Calculated properties

compound & system & theory & remark & result \\
\hline
the reaction CH3C(CH2)CH3* → CH3C(CH2)CH2* + H* on Ru(10-15) & - & r2SCAN+rVV10//rev-vdW-DF2 & not checked against measurements & reaction energy with each species adsorbed separately -0.71 eV \\
Si(100) 2×1 with both atoms of every dimer bearing one F & etch step (*Si)2(*SiF)Si• + ClF3(g) → (*Si)2(*SiF)SiF + ClF2(g) (the dangling bond taking F from ClF3), 1.18 nm^2 surface supercell & rev-vdW-DF2//r2SCAN+rVV10 & not checked against measurements; a structure isn't fully relaxed; other bonds change too & ΔE$_{r}$ from isolated reactants to desorbed products -3.50 eV \\
surface reaction O$_{2}$(ad) → 2 O(ad) on Ir(111) with coadsorbed acetylacetonate (acac) at 3.1 nm⁻² & 1.61 nm² cell, acac: acetylacetonate & r2SCAN+rVV10//rev-vdW-DF2 & not checked against measurements; the layer rearranges into a lower form than its reference; an adsorbed state may be short-lived; the layer has a lower arrangement that the search missed; the search may have missed a lower arrangement of the layer & reaction energy with each species adsorbed separately -2.44 eV \\
RhCl(CO)2 + AlCl2 → Rh(CO)2 + AlCl3 reaction with all species adsorbed on Al/Rh-terminated RhAl(110) & - & optB88-vdW//rev-vdW-DF2 & this method puts whole depositions too far uphill & reaction energy with each species adsorbed separately -0.61 eV \\